DFT results

With dielectric-dependent range-separated hybrid r2SCAN, we obtain for B interstitial inside the layer of free-standing monolayer 2H-MoSe2 a most stable charge with Fermi level in mid gap of 0.00 e, a highest stable charge of 1 e and a lowest stable charge of -1 e. Calculations on lead atom replacing tin in a free-standing 1T-SnS2 monolayer with hybrid DFT (HSE06) (remark: a charge is only barely stable) yield a most stable charge with Fermi level in mid gap of 0.00 e, a highest stable charge of 2 e and a lowest stable charge of -1 e. Calculations on titanium atom replacing platinum in a free-standing 1T-PtSe2 monolayer with dielectric-dependent range-separated hybrid r2SCAN yield a most stable charge with Fermi level in mid gap of 0.00 e, a highest stable charge of 1 e and a lowest stable charge of -1 e. Calculations on Cu on S's site in free-standing monolayer 2H-WS2 with hybrid DFT (HSE06) yield a most stable charge with Fermi level in mid gap of 0.00 e, a highest stable charge of 1 e and a lowest stable charge of -1 e. With hybrid DFT (HSE06), we obtain for Ti adatom on a freestanding InSe monolayer (remark: a charge is only barely stable) a most stable charge with Fermi level in mid gap of 1 e, a highest stable charge of 2 e and a lowest stable charge of -1 e. Calculations on Si on an outer site of N in free-standing monolayer MoSi2N4 with hybrid DFT (HSE06) yield a most stable charge with Fermi level in mid gap of -1 e, a highest stable charge of 0.00 e and a lowest stable charge of -1 e. With dielectric-dependent range-separated hybrid r2SCAN, we obtain for Te interstitial inside the layer of free-standing monolayer 2H-WTe2 (remark: a charge is only barely stable) a most stable charge with Fermi level in mid gap of 0.00 e, a highest stable charge of 2 e and a lowest stable charge of -1 e. With dielectric-dependent range-separated hybrid r2SCAN, we obtain for C atom adsorbed on the surface of a freestanding 1T-HfS2 monolayer a most stable charge with Fermi level in mid gap of 0.00 e, a highest stable charge of 2 e and a lowest stable charge of 0.00 e. Calculations on free-standing 2H-MoTe2 monolayer with Br at the Te site with rev-vdW-DF2 yield a most stable charge with Fermi level in mid gap of 1 e. Calculations on an interstitial S atom inside a free-standing 2H-MoS2 monolayer at +2% biaxial strain with rev-vdW-DF2 yield a most stable charge with Fermi level in mid gap of 0.00 e. Calculations on Au adatom on a freestanding SnO monolayer with rev-vdW-DF2 yield a most stable charge with Fermi level in mid gap of -1 e. Calculations on magnesium atom replacing tin in a free-standing 1T-SnSe2 monolayer with rev-vdW-DF2 (remark: a further charge may be stable) yield a most stable charge with Fermi level in mid gap of 0.00 e. Calculations on selenium substituting for tungsten in a free-standing 2H Janus WSSe single layer with r2SCAN+rVV10 yield a most stable charge with Fermi level in mid gap of 0.00 e. With r2SCAN+rVV10, we obtain for the in-plane V_Se–V_Se complex in freestanding single-layer 2H-WSe2 a most stable charge with Fermi level in mid gap of 0.00 e. With dielectric-dependent range-separated hybrid r2SCAN, we obtain for Pd on Se's site in free-standing monolayer PdSe2 (pentagonal) a most stable charge with Fermi level in mid gap of 0.00 e, a highest stable charge of 0.00 e and a lowest stable charge of -1 e. With hybrid DFT (HSE06), we obtain for atomic titanium adsorbed on a freestanding monolayer of gray arsenic a most stable charge with Fermi level in mid gap of 0.00 e, a highest stable charge of 1 e and a lowest stable charge of -1 e.